First-principles data

Q: What does r²SCAN+rVV10 give for a C atom (in a molecule with no bond to the surface; bonded to 3 H and C) of intact adsorbed EtOH on hydroxylated α-Al2O3(0001) termination with 15.3 μ-OH/nm² (coverage 0.73 per nm²)?
A: The bonded C–H distance is 1.09 Å, the r(C-C) is 1.52 Å and the z coordinate relative to the highest non-hydrogen atom of the slab without adsorbate is 3.3 Å.

Q: What does detailed balance with unit sticking on rev-vdW-DF2 give for BH3/Mo(321) (remark: this method missed its lab check on binding energies)?
A: The common logarithm of the desorption rate coefficient k_des in s⁻¹ at 200 °C is -14.2, the common logarithm of the desorption rate coefficient k_des in s⁻¹ at 300 °C is -8.9 and the common logarithm of the desorption rate coefficient k_des in s⁻¹ at 400 °C is -5.1.

Q: What does r²SCAN+rVV10 give for rock salt Al0.75Sc0.25N with Zn on 6.25% of the cation sites and compensating vacancies on 2.08% of the N sites (stress-free, one quasi-random Al33Sc12Zn3N47 cell)?
A: The effective coordination of N atoms is 5.7 and the average bond length lav of N is 2.077 Å.

Task: estimate the r²SCAN on HSE06 geometries result for a silicon monovacancy in sinoite (disilicon dinitride oxide) (charge -3, spin 1/2, about C1 symmetry, nucleus: Si with 2 O at 1.67 Å and 2 N at 1.67 to 1.74 Å, part of the defect, 1.67 Å from the atom with the most spin) (remark: the isotropic part lacks core polarization).
Answer: ²⁹Si isotropic hf coupling (Axx + Ayy + Azz)/3 29.1 MHz and axial spin-dipolar term b of the ²⁹Si A-tensor (A∥ = a_iso + 2b) -2.20 MHz

Q: What does rev-vdW-DF2 give for Ni(iPr-amd)2 adsorbed on Al/Ni-terminated NiAl(110) precovered with 21.9 Ni per nm² (1.64 nm² cell, iPr-amd: N,N'-diisopropylacetamidinate) (remark: this method missed its lab check on clean surfaces; it binds differently on the clean surface)?
A: The ΔΔE_ads vs. clean surface (positive = weaker binding) is -1.60 eV.

Q: What does PBEsol (partly with r²SCAN force constants) + T-matrix and Boltzmann transport give for a substitutional antimony impurity at the zinc site in B4 zinc(II) oxide (charge +3, no free-carrier scattering, 1e20 defects/cm³, averaged over directions) (remark: the same calculation in r2SCAN missed its lab check on dopants that give free carriers; the change in the bonds probably reaches beyond the atoms calculated)?
A: The phonon thermal conductivity at room temperature with the defect's mass mismatch but unchanged force constants is 38.5 W m-1 K-1.

Task: estimate the HSE06 on r²SCAN geometries result for an O atom (bonded to 1 In, 1 Ga and 1 Zn at 1.82 to 2.10 Å) in In-Ga-Zn oxide (amorphous, 2:1:2 metal atomic ratio) (defect-free, quenched sample 1) (remark: such values missed their lab check; a learned potential made the glass).
Answer: oxygen-17 quadrupolar coupling C_Q 4.19 MHz

Q: What does r²SCAN+rVV10 give for a substrate-free film of 26 cation planes cut parallel to (210) from a halite-type MgO crystal (Fm-3m) (bare) (remark: this method missed its lab check)?
A: The percent change in the distance between cation planes 7 and 8 with respect to the bulk (counting inward from each surface and averaging the two) is 0.1 %, the percent change in the distance between cation planes 8 and 9 with respect to the bulk (counting inward from each surface and averaging the two) is -0.2 %, the percent change in the distance between cation planes 9 and 10 with respect to the bulk (counting inward from each surface and averaging the two) is 0.2 %, the percent change in the distance between cation planes 10 and 11 with respect to the bulk (counting inward from each surface and averaging the two) is 0.0 %, the percent change in the distance between cation planes 11 and 12 with respect to the bulk (counting inward from each surface and averaging the two) is 0.0 % and the percent change in the distance between cation planes 12 and 13 with respect to the bulk (counting inward from each surface and averaging the two) is 0.0 %.

Task: estimate the PBE0-D3(BJ)//ωB97X-D3(BJ) result for the gas-phase dissociation Si(allyl)Cl3 → SiCl3 + allyl (remark: not checked against measurements).
Answer: bond dissociation energy D_0 3.12 eV

Q: What does r2SCAN meta-GGA give for an O atom (bonded to 3 In at 2.06 to 2.12 Å) in reduced-density amorphous InGaZnO4 (ρ = 4.75 g cm⁻³) (defect-free, quenched sample 1) (remark: such values missed their lab check; a learned potential made the glass)?
A: The oxygen-17 quadrupolar coupling C_Q is 3.82 MHz and the asymmetry ηQ of the quadrupole coupling tensor is 0.65.

Task: estimate the G₀W₀@r²SCAN + r²SCAN relaxation energies result for Sb on Al's site in GaAl7N8 in Cm (an ordered alloy, on the 4b site with 4 N neighbours at a mean 1.89 Å) (remark: an unsure finite-size correction; the host's gap may be too narrow; not converged with the cell's size; not checked against measurements).
Answer: double donor level (2+/+) above Ev 3.35 eV

Task: estimate the r²SCAN ΔSCF result for Y on Hf's site in monoclinic HfO2 in P21/c (charge -1, atom: O with 2 Hf at 1.99 to 2.08 Å and 1 Y at 2.17 Å, 2.2 Å from the defect) (remark: such values missed their lab check).
Answer: O 1s XPS chemical shift vs. the equivalent site in the defect-free crystal -0.58 eV, ΔEB(O 1s) relative to the perfect-crystal O site average -0.82 eV, initial-state O 1s binding-energy shift with respect to the corresponding site in the pristine crystal -0.62 eV and final-state term of the O 1s CLS (referenced to the equivalent site in the defect-free bulk) 0.04 eV

Task: estimate the ωB97M-V//ωB97X-D3(BJ) result for the gas-phase dissociative ionization e⁻ + Ge(iPr)Cl3 → GeCl3⁺ + iPr + 2 e⁻ (remark: not checked against measurements).
Answer: Eth (thermochemical, 0 K) 11.63 eV

Task: estimate the DLPNO-CCSD(T)/CBS//B3LYP-D4 plus ωB97M-V/SMD solvation result for the reaction of CH3C(O)OOH with SiH2(OH)(GeH3) in water to give CH3COOH and SiH2(OH)(OGeH3) (undissociated molecules at 1 mol/L in pure water, no explicit solvent) (remark: checked against only a few measurements).
Answer: ΔG_rxn at 25 °C -468.9 kJ mol⁻¹

Q: What does transition-state theory with Eckart tunneling on r²SCAN-D4//ωB97X-D3(BJ) give for the gas-phase abstraction Ir(EtCp)(chd) + OH → Ir(cyclo[C(CH2CH2)CHCHCHCH])(chd) + H2O (chd: 1,3-cyclohexadiene) (remark: not checked against measurements)?
A: The common logarithm of the high-pressure limiting rate coefficient in cm³ molecule⁻¹ s⁻¹ at 100 °C is -9.6, the common logarithm of the high-pressure limiting rate coefficient in cm³ molecule⁻¹ s⁻¹ at 200 °C is -10.2, the common logarithm of the high-pressure limiting rate coefficient in cm³ molecule⁻¹ s⁻¹ at 300 °C is -10.7 and the common logarithm of the high-pressure limiting rate coefficient in cm³ molecule⁻¹ s⁻¹ at 400 °C is -11.1.

Q: What does DFT-LDA give for zb-AlN:Ga with Ga on 50% of cation sites (stress-free, one quasi-random Al24Ga24N48 cell) (remark: not checked against measurements)?
A: The energy above the wurtzite phase is 21.2 meV per formula unit.